[rev-vdW-DF2] CH3CH(C)NCHCNC adsorbed on Ni(111): shortest interfacial C–Ni bond, adsorbate C to surface Ni = 1.81 Å, shortest interfacial N–Ni bond, adsorbate N to surface Ni = 1.92 Å, largest C-N bond length inside the adsorbate = 1.48 Å, max. C-C bond length (adsorbate) = 1.53 Å
[rev-vdW-DF2//r²SCAN+rVV10] chlorinated m-HfO2(-111) with 9.2 Cl/nm², reaction Hf* + TMEDA(g) → Hf(TMEDA)* (TMEDA = tetramethylethylenediamine) at a top Hf atom (originally bonded to 4 O and 3 Cl), simulation cell with a 1.31 nm² cross-section parallel to the surface (remark: not checked against measurements; includes the strain of a crowded layer; may include a rearrangement of the surface): ΔE_rxn for the ligand-uptake step = -2.14 eV
[transition-state theory on r²SCAN+rVV10] amorphous InGaZnO4 with 6.9 OH per nm², reaction O-[C3H9Si]* + HfCl4 → O-HfCl3* + [C3H9Si]Cl at a full inhibitor layer of (dimethylamino)trimethylsilane (bound by SiMe3(NMe2) + H* → SiC3H9* + C2H7N; 3.4 per nm²), less one molecule per cell,, 1.16 nm² cell, gas at 10 Pa (remark: not checked against measurements; includes a rearrangement of the surface; one patch of a glass that a learned potential made; the slab has a lower form; with estimated vibrations): log10 of the site-normalized net reaction rate in s⁻¹ at 150 °C, with competing channels neglected = -8.4, log10 of the site-normalized net reaction rate in s⁻¹ at 250 °C, with competing channels neglected = -7.0, log10 of the site-normalized net reaction rate in s⁻¹ at 350 °C, with competing channels neglected = -6.0
[harmonic transition-state theory on RPBE//rev-vdW-DF2] Al(CH3)3Cl* → Al(CH3)3* + Cl* on Cu(111) (remark: only an estimate, as no saddle converged): log10(k_f/s⁻¹) at 200 °C = 11.6, log10(k_f/s⁻¹) at 300 °C = 11.8, log10(k_f/s⁻¹) at 400 °C = 12.0, log10 of the reverse rate constant in s⁻¹ at 300 °C, per site at unit coverages = 12.8
[rev-vdW-DF2] an adlayer of atomic Cl on N/Ti-terminated TiN(100), 1.07 nm² cell (remark: not checked against measurements): E_f per adsorbate at 0.9 nm⁻² (average, referenced to Cl2(g)) = -2.54 eV, E_f per adsorbate at 3.7 nm⁻² (average, referenced to Cl2(g)) = -2.37 eV, E_f per adsorbate at 5.6 nm⁻² (average, referenced to Cl2(g)) = -2.27 eV, E_f per adsorbate at 7.5 nm⁻² (average, referenced to Cl2(g)) = -2.13 eV, E_f per adsorbate at 9.3 nm⁻² (average, referenced to Cl2(g)) = -1.96 eV, E_f per adsorbate at 11.2 nm⁻² (average, referenced to Cl2(g)) = -1.79 eV
[ωB97M-V//ωB97X-D3(BJ)] the gas-phase dissociation SnF4(CO)⁺ (in loosely held pieces) → SnF4 + CO⁺ (remark: not checked against measurements; DFT may falsely share the charge between the ion's pieces): energy change on dissociation at 0 K = 2.09 eV
[r²SCAN+rVV10] (2,4-dimethylpentadienyl)(ethylcyclopentadienyl)ruthenium adsorbed on β-Si3N4(0001) with 6.0 F and 6.0 NH per nm², non-dissociative adsorption, θ = 0.67 nm⁻² (remark: not checked against measurements): adsorption energy E_ads (negative = exothermic) = -0.67 eV
[RPBE on rev-vdW-DF2 geometries] Mo adatom on a free-standing 1H-NbS2 monolayer containing a single top-layer S vacancy (remark: not checked against measurements): out-of-plane migration barrier through the layer, starting at the deepest site = 1.80 eV
[r²SCAN with a full core hole] amorphous InGaZnO_x (In/Ga/Zn molar ratio 5/1/6), O atom (neighbours Ga at 1.94 Å (which has 5 O), Zn at 1.99 Å (5 O), In at 2.07 Å (6 O), In at 2.20 Å (5 O)), quenched configuration 3, free of defects, after an energy-lowering rearrangement, broadening width 1 eV, measured ZnO peak used as the energy calibration standard (remark: not checked against measurements; a learned potential made the glass): O K-edge absorption cross section at the 1st of 2 peaks = 0.84 Mb, O K-edge XAS peak cross-section (peak 2 of 2) = 0.92 Mb
[r²SCAN] NiSi2 (space group Fm-3m, No. 225), silicon-site vacancy (remark: this method missed its lab check on diffusion in compounds): E_mig = 1.40 eV
[HSE06 (partly with r²SCAN force constants) + T-matrix and Boltzmann transport] beta-SiC, potassium replacing silicon, defect charge +1, spin moment 2 μ_B, concentration 1·10²⁰ cm⁻³, RTA solution at T = 300 K, neglecting scattering by free electrons and holes (remark: the same calculation in r2SCAN missed its lab check on dopants that give free carriers; the defect's scattering is probably a little low; leaves out scattering by the defect's spin or reorientation; may not be converged in the phonon mesh): vibrational frequency below which modes carry 50% of the phonon heat flux = 2.1 THz, phonon mean free path (MFP) at which cumulative κ reaches 50% of the total = 1700 nm
[r²SCAN] α-Al2O3 (space group R-3c, No. 167), oxygen interstitial complexed with germanium replacing aluminum, q = -3 (remark: such values missed their lab check, which had only other elements): initial-state Al 2p ΔBE referenced to the defect-free host (1 atom, distance to defect center 1.7 Å, algebraic minimum over 2 nonequivalent sites at that distance) = -0.88 eV, initial-state ΔE_B(Al 2p) w.r.t. perfect crystal (one atom at r = 1.7 Å from defect center, higher-valued of 2 site types at this r) = -0.76 eV, initial-state ΔBE(Al 2p) vs. defect-free crystal (single atom at r = 2.0 Å from defect center) = -1.13 eV, initial-state ΔBE(Al 2p) vs. defect-free crystal (single atom at r = 2.7 Å from defect center) = -0.81 eV, initial-state ΔBE(Al 2p) vs. defect-free crystal (single atom at r = 3.7 Å from defect center) = -0.79 eV
[B2GP-PLYP-D3(BJ)//ωB97X-D3(BJ)] gas-phase negative ion formation via e⁻ + NbF2Cl2 → NbFCl2⁻ + F (remark: not checked against measurements): E_th (thermochemical, 0 K) = 3.91 eV
[RPBE//r²SCAN+rVV10] H-passivated Si(110) slab, one H per top Si atom, with 4.8 HF per square nanometre adsorbed on it, reaction HF(g) → HF(surface, split or whole), simulation cell with a 1.25 nm² cross-section parallel to the surface (remark: r2SCAN+rVV10 missed its lab check on metals; a rebuilt layer, which a real surface needn't reach): average ΔE of reaction over the coverage range from zero to the present coverage = -0.83 eV, average reaction energy from 3.2 per nm² to this coverage = -1.13 eV
[r²SCAN] C (space group Fd-3m, No. 227), oxygen on a lattice site, neutral defect with 2 unpaired electrons: smallest eigenvalue of the on-site force-constant matrix of O = 16.2 eV/Å², intermediate principal on-site spring constant k_mid of oxygen = 32.1 eV/Å², largest eigenvalue of the on-site force-constant matrix of O = 39.6 eV/Å²
[PBEsol] diffusion of the Co vacancy along the coincidence interface of Si-terminated CoSi2(111) with bcc Ta(110), 5:8 coincidence cell, rotation angle 24.7°, Ta strained by 0.5% and -1.5% (remark: the same calculation in r2SCAN missed its lab check; an idealized interface): migration energy barrier in the [-101] direction = 2.72 eV, migration energy barrier in the [1-21] direction = 2.72 eV, excess migration barrier over bulk for the easiest direction = 0.16 eV, migration barrier in the easiest direction minus the bulk's, plus the segregation energy = -0.94 eV
[r²SCAN] O vacancy filled by one H in amorphous In-Ga-Zn oxide, In:Ga:Zn atomic ratio 3:1:2, charge: +1, H–In bond: 1.85 Å, H–Zn bond: 1.95 Å, nearest O to H: 2.60 Å (remark: a learned potential made the glass; this method's wavenumbers just missed their lab check): ω_max of H (harmonic) = 1363 cm-1, q_Bader(H) = -0.45 e
[r²SCAN ΔSCF on r²SCAN+rVV10 geometries] dehydrated amorphous SiO2 with strained, exposed Si sites and 1.4 free OH/nm², surface Si atom (bonded to 3 O, and to C of the adsorbate; 1.2 Å below the adsorbate-free surface's top heavy atom) beside reacted 3-hexyne (inserted into a surface Si-O bond), 0.69 nm⁻² coverage (remark: its lab check passed, but had no case like this; one small patch, and a learned potential made the glass; the surface is metastable, as it has a lower form; other products may be lower): binding energy E_b of the silicon 2p3/2 level with respect to the vacuum level of the surface without adsorbates (calibrated to one measured line) = 108.06 eV, silicon 2p3/2 core-electron binding energy shift (ΔCEBE) from the same level in the substrate = -0.75 eV, ΔBE_initial(Si 2p3/2) vs. substrate peak = -0.49 eV, final-state (screening) contribution to the Si 2p3/2 binding energy shift from the substrate line = -0.26 eV
[LDA] rutile cell of 8 TiO2 formula units with 2 Ti replaced with Y and 1 O atom removed, most energetically favorable configuration examined, (101) film epitaxially constrained to the SnO2 lattice, symmetry P1 (remark: not checked against measurements): total-energy difference (strained minus stress-free cell) = 5.9 meV per formula unit, mean in-plane stress σ_∥ (tension positive) = 2.5 GPa, strain applied to the film plane via the basal-plane lattice parameter (tension positive) = 0.61 %, in-plane film strain due to the mismatch in c (positive if tensile) = 2.96 %
[RPBE//rev-vdW-DF2] SiH2Cl* → SiH2* + Cl* on Ru(0001): activation barrier relative to the adsorbed reactant = 0.50 eV
[HSE06 on r²SCAN+rVV10 geometries] Al-doped tetragonal HfO2 (P42/nmc, 12.5% cation substitution, 3.12% of O sites vacant for charge compensation) with dopants sequentially filling adjacent cation planes perpendicular to the b axis of the polar phase, unstrained Hf28Al4O62 supercell (remark: the same calculation in r2SCAN+rVV10 missed its lab check): energy difference from the polar Pca2_1 phase, E − E(Pca2_1) = -6.9 meV per formula unit
[r²SCAN] Ir (space group Fm-3m, No. 225), self-supporting film (orientation (111), thickness 0.67 nm), 3 monolayers, 300 K, transport along [1-21] (remark: not checked against measurements): ballistic conductance normalised to width = 17.6 G₀/nm, ballistic conductance per unit area = 2.05 ×10¹⁵ S/m², ballistic conductance per unit area relative to bulk = 1.03, conductivity ratio σ/σ_bulk assuming equal, constant relaxation times = 0.817
[HISS + transition-state theory with r²SCAN prefactors] V_O defect in amorphous In-Ga-Zn oxide, In/Ga/Zn = 2/1/2, 161-atom supercell, sample 5 (remark: a learned potential made the glass; not checked against measurements; corrected for the glass's own relaxation): log10 diffusion coefficient (cm²/s) of the defect with charge +2 at T = 100 °C = -24.1, log10 diffusion coefficient (cm²/s) of the defect with charge +2 at T = 200 °C = -19.4, log10 diffusion coefficient (cm²/s) of the defect with charge +2 at T = 300 °C = -16.2, log10 diffusion coefficient (cm²/s) of the defect with charge +2 at T = 400 °C = -14.0
[B2GP-PLYP-D3(BJ)//ωB97X-D3(BJ)] unimolecular decomposition of MnBr(CO)(g) to Mn(CO)(g) and Br(g) (remark: not checked against measurements; spin-contaminated; a ligand is only loosely held, with no true bond): bond dissociation energy at 0 K = 3.14 eV
[RPBE on rescaled r²SCAN geometries] Rh (space group Fm-3m, No. 225), self-supporting film (orientation (110), thickness 0.67 nm), 5 atomic layers thick, top surface covered by an ordered chlorine overlayer at 9.8 atoms nm⁻² (remark: functionals differ widely on its moments): DOS(E_F) normalised by the number of atoms in the conductor = 2.09 states/(eV atom)
[r²SCAN+rVV10] freestanding (001)-oriented monoclinic ZrO2 (P21/c) thin film with a thickness of 6 cation layers, surface cell: 2 × 1, adsorbates: none (remark: this method missed its lab check): relative change in interlayer spacing from the bulk value for cation layers 1 and 2 (layer 1 at the surface, mean of the two faces) = -1.4 %, relative change in interlayer spacing from the bulk value for cation layers 2 and 3 (layer 1 at the surface, mean of the two faces) = 1.4 %, relative change in interlayer spacing from the bulk value for cation layers 3 and 4 (layer 1 at the surface, mean of the two faces) = 1.4 %
[RPBE//r²SCAN+rVV10] bare W(110), reaction HBpin → B(pin)* + H* (HBpin = pinacolborane), 1.13 nm² cell (remark: not checked against measurements): energy of the adsorbed products relative to the separated reactants = -0.55 eV
[RPBE] CuAl2 (space group I4/mcm, No. 140), off-center Zr on the Cu site (remark: not checked against measurements; a host atom left its site as it relaxed; may depend on the cell's size): formation energy relative to the most stable Zr site in the extreme Cu-rich limit, where a native defect has zero formation energy = 2.49 eV, formation energy relative to the most stable Zr site in the extreme Al-rich limit, where a native defect has zero formation energy = 1.36 eV, E_f − E_f,min for Zr sites at mid-range chemical potentials = 1.92 eV
[HSE06 (relaxed in HSE06)] an O vacancy in amorphous In-Ga-Zn oxide (In:Ga:Zn = 1:3:6), 154-atom sample no. 1 (remark: a learned potential made the glass; not checked against measurements): minimax barrier for long-range diffusion starting at the lowest-energy site, charge state +2 = 1.77 eV
[transition-state theory with Eckart tunneling on ωB97M-V//ωB97X-D3(BJ)] the gas-phase ligand exchange SiCl4 + SiH2I2 → SiCl3I + SiH2ClI (remark: not checked against measurements): log10 of the per-collision reaction probability at 100 °C in the high-pressure limit = -31.2, log10 of the per-collision reaction probability at 200 °C in the high-pressure limit = -25.8, log10 of the per-collision reaction probability at 300 °C in the high-pressure limit = -22.2, log10 of the per-collision reaction probability at 400 °C in the high-pressure limit = -19.7
[LDA] polar orthorhombic (Pca21) Hf0.5Zr0.5O2 with La on 6.25% of the cation sites and compensating vacancies on 1.56% of the O sites, (001) film at +3% biaxial strain, one quasi-random Hf15Zr15La2O63 cell, single domain, axis 1 the long one and 3 along the polarization as counted from fluorite (remark: not checked against measurements): d33,f along the film normal = -7.97 pm/V
[ωB97M(2)//PBE0-D3(BJ)] gas-phase reaction Co(dmap)3 + H2O → Co(OH)(dmap)2 + Hdmap, dmap: 1-dimethylamino-2-propoxo (remark: not checked against measurements; a ground state's spin is unsure): heat of reaction at 298 K (ΔH, negative if exothermic) = 4.6 kJ mol⁻¹